At the DFT-HSE06 level, an Al–B defect pair (Al(B)–B(N)) in h-BN (at the measured lattice, charge -1, spin 1/2, about Cs symmetry, nucleus: B with 2 N at 1.46 Å and 1 B at 1.62 Å, 1.62 Å from the atom with the most spin, mean of 2 alike) shows a boron-11 quadrupole coupling constant (QCC) of 4.33 MHz, a ηQ of 0.40, a Voronoi spin population of the atom of 0.047 electrons, a local s-channel spin population (PAW-sphere projection) of -0.003 electrons and an atomic p spin population ρp (PAW sphere) of 0.012 electrons.